Q: What does HSE06 on r2SCAN geometries give for GaN (space group P63mc) doped with 2.7×10²¹ cm⁻³ Te (6.25% of the N sublattice) (neutral dopants in a periodic supercell, undoped r2SCAN lattice parameters, without SOC) (remark: not checked against measurements; its carriers are neither clearly free nor bound; the valence band edge is ill-defined)?
A: The calculated mean energy of the Te p level in the gap (above the valence band edge) is 0.87 eV, the calculated bottom of the Te p level in the gap (above the valence band edge) is 0.86 eV, the calculated top of the Te p level in the gap (above the valence band edge) is 0.89 eV, the occupancy f of the Te-p gap level is 100 % and the share on Te of the Te p level in the gap is 42 %.